Computed values

Formula  Symmetry  System  Method  Remark  Result
amorphous InGaZnO4 generated with a cooling rate of 3 K/ps  -  Ga atom (neighbours O at 1.83, 1.90, 1.95 and 2.05 Å; H at 1.70 Å; nearest metal Zn at 2.90 Å; 1.7 Å from the defect) at interstitial H (charge -1; as H on metal; nearest metals Ga at 1.7 Å, Zn at 1.9 Å, Ga at 2.4 Å, Ga at 2.6 Å and Ga at 3.2 Å)  r²SCAN  not checked against measurements; a learned potential made the glass; usually not the lowest form at this charge; without the cell's charged background, about 0.2 eV higher per unit of positive charge; with the core hole its sign may differ  Ga 1s binding energy shift in the initial-state approximation, relative to the Ga mean in the pristine film -0.04 eV; initial-state gallium 1s core-electron binding energy minus that of the same atom without the defect -0.29 eV
wurtzite AlN with Ca on 4.17% of the cation sites and Ti on 4.17% of the cation sites  -  stress-free, one quasi-random Al44Ca2Ti2N48 cell, lowest unconstrained path found for polarization reversal in 48 formula units  HSE06 on r²SCAN+rVV10 geometries  not checked against measurements  polarization switching barrier 77.4 meV per formula unit
hydroxylated α-Al2O3(0001) (15.3 bridging OH/nm²)  -  surface O atom (bonded to H and 2 Al, and to Zr of the adsorbate; donating 2 H bonds to O; level with the adsorbate-free surface's top heavy atom; one of 3 alike) beside intact adsorbed ZrCl4, at a coverage of 0.73/nm²  r²SCAN+rVV10  -  d_O-H 0.98 angstrom; O-Al bond length (min) 1.89 angstrom; largest bonded O–Al distance 2.00 angstrom; oxygen–zirconium bond distance to the adsorbate 2.28 angstrom; minimum d(H···A) for hydrogen bonds donated to O 2.01 angstrom
Si(100)-(2×1), with one H on each dimer atom  -  O atom (bonded to 2 Si of the surface) of reacted N2O (split into N2 (with no bond to the surface) and O (on Si)), coverage 0.85 per nm²  r²SCAN+rVV10  other products may be lower  O(adsorbate)-Si(surface) bond distance 1.66 angstrom; z coordinate relative to the highest non-hydrogen atom of the slab without adsorbate 0.7 angstrom
Nb  Im-3m  [100] tensile deformation with full transverse and shear relaxation  r²SCAN  -  E_strain at tensile strain ε = 1% 0.9 meV atom⁻¹; E_strain at tensile strain ε = 2.5% 5.6 meV atom⁻¹; E_strain at tensile strain ε = 5% 21.2 meV atom⁻¹
aqueous cleavage of the Si-O bond of Si(OH)2-O in the ring Si(OH)2O(Si(OH)2O) (a cluster model of strained SiO2) by H3PO4  -  3 additional explicit H₂O, etchant at 1 mol L⁻¹, alternative pathway (associative) rather than the lowest found  r²SCAN-D4/SMD//B3LYP-D4  this method missed its lab check; a structure keeps a stray imaginary mode  Δ‡G at 25 °C (greatest increase from the reactants or any preceding local minimum) 17.6 kJ/mol
borophosphosilicate glass (Si28B6P4O75, B:P:Si = 3:2:14)  -  reaction P-O + HF → P-F + H-O of one molecule with one P-O bond, for one 1.56 Å bond taken as typical, with O (linking 1 P and 1 Si at 134°) displaced from the attacked P (4-fold coordinated by O)  r²SCAN+rVV10  this method missed its lab check on reaction energies; the glass is a bond-switching model  reaction energy relative to the gas-phase molecule and the pristine glass (negative = exothermic) 0.34 eV
reaction TiCpCl2* → TiCpCl* + Cl* on N/Ti-terminated TiN(100)  -  -  RPBE//rev-vdW-DF2  this method puts whole depositions too far uphill  reaction energy at infinite separation of the adsorbed species 0.38 eV